Calculated properties

PET-MAD-S 1.6 (machine-learned potential) gives Cs<sub>2</sub>KLa<sub>3</sub>TeSe<sub>5</sub> in Cm an energy of formation of -2.06 eV per atom.

HISS predicts that V5Mo in P-3m1 (+2.4% biaxial strain in the (0001) plane, other dimensions held) (remark: doubtful: it relaxed to a cell whose proportions differ from the given one's by over 8%; without LO-TO splitting) has a top optical phonon of 291 cm⁻¹.

MACE-MPA-0 (machine-learned potential) predicts that Ti<sub>3</sub>Rh<sub>3</sub>Ni<sub>2</sub>B in P-62m has an elastic constant C44 of 64.94 GPa, a highest zone-centre vibration of the computed cell of 494.3 cm⁻¹, a Poisson's ratio (Hill average) of 0.337, a longitudinal speed of sound in a polycrystal of 5.962 km/s, a transverse speed of sound in a polycrystal of 2.959 km/s and an elastic Debye temperature of 421.7 K.

r2SCAN predicts that ordered ZrTa<sub>0.5</sub>Nb<sub>0.5</sub>O<sub>4</sub>F in P2 (+2.25% biaxial strain in the (001) plane, other dimensions held) has a lowest optical phonon at the zone centre (negative if imaginary) of 100.8 cm⁻¹.